PET-OMAD-S (machine-learned potential) run on ScAg2Sb in P4/mmm finished: E_f = -0.40 eV atom⁻¹
r²SCAN run on MnIrPtAu in Pmmm (remark: not the ground state) finished: E_f = -0.16 eV atom⁻¹
optPBE-vdW run on Ba3SrO4 in Cmmm finished: E_f = -2.84 eV atom⁻¹
vdW-DF2 run on Pb3Zn3Te5Se in Cm finished: E_f = -0.37 eV atom⁻¹
HSE run on ScZnGaAl in Pmmm finished: E_f = -0.49 eV atom⁻¹
r2SCAN+D3(BJ)+SOC run on BaIn2AgZn in I4mm finished: E_f = -0.37 eV atom⁻¹
AM05 run on Al4PSb3 in Amm2 (remark: doubtful: it includes the strain energy of another functional's geometry) finished: E_f = -0.14 eV atom⁻¹
r²SCAN run on Mo10AlSn in C2/m finished: E_f = 0.08 eV atom⁻¹